First-principles data

| Formula | Space group | Functional | Result |
|---|---|---|---|
| Rb2HgPdF6 | Fm-3m | DFT-r2SCAN | antiferromagnetic ordering temperature 60 K; mean-field transition temperature TMF 140 K; Curie–Weiss temperature -357 K; energy width of the spin-wave spectrum 67 meV; maximum magnon velocity 45 km s⁻¹; slowest magnon speed 12 km s⁻¹ |
| C5H8Cl3MnNO | P21/c | r2SCAN+rVV10 | antiferromagnetic ordering temperature 3.0 K; mean-field transition temperature TMF 16 K; Curie–Weiss temperature -22 K; energy width of the spin-wave spectrum 1.4 meV; maximum magnon velocity 0.64 km s⁻¹ |
| RaYCuFeO5 | P4mm | DFT-r2SCAN | antiferromagnetic ordering temperature 404 K; mean-field transition temperature TMF 767 K; Curie–Weiss temperature -784 K; energy width of the spin-wave spectrum 461 meV; maximum magnon velocity 43 km s⁻¹; slowest magnon speed 15 km s⁻¹ |
| bradaczekite (NaCu₄As₃O₁₂) | - | r2SCAN+U | antiferromagnetic ordering temperature 42 K; mean-field transition temperature TMF 117 K; Curie–Weiss temperature -109 K; energy width of the spin-wave spectrum 83 meV; maximum magnon velocity 11 km s⁻¹; slowest magnon speed 3.3 km s⁻¹ |
| cesium potassium cobalt chloride (CsKCo₂Cl₈) | P-1 | r2SCAN+U+rVV10 | antiferromagnetic ordering temperature 9.4 K; mean-field transition temperature TMF 14 K; Curie–Weiss temperature -14 K; energy width of the spin-wave spectrum 2.2 meV; maximum magnon velocity 1.5 km s⁻¹; slowest magnon speed 0.59 km s⁻¹ |
| MnSrOSe | P2₁/m | DFT-r2SCAN | antiferromagnetic ordering temperature 85 K; mean-field transition temperature TMF 711 K; Curie–Weiss temperature -1050 K; energy width of the spin-wave spectrum 56 meV; maximum magnon velocity 14 km s⁻¹; slowest magnon speed 6.1 km s⁻¹ |
| sodium indium vanadium chloride (NaIn₂VCl₆) | Pnnm | r2SCAN+U+rVV10 | antiferromagnetic ordering temperature 1.2 K; mean-field transition temperature TMF 3.2 K; Curie–Weiss temperature -2.6 K; energy width of the spin-wave spectrum 0.91 meV; maximum magnon velocity 0.74 km s⁻¹ |
| Sr2CoGaO5 | Cmc21 | r2SCAN+U | antiferromagnetic ordering temperature 43 K; mean-field transition temperature TMF 93 K; Curie–Weiss temperature 64 K; energy width of the spin-wave spectrum 22 meV; maximum magnon velocity 2.2 km s⁻¹; slowest magnon speed 1.1 km s⁻¹ |